[DFT (PBEsol)] LaPbO2Cl (P21/m), (010) surface, 8.2 Å film: ionization potential (IP) = 4.95 eV
[DFT-LDA] (100) Cs2TiBr5I surface (I4mm), t_film = 3.8 Å: ionization potential (IP) = 6.11 eV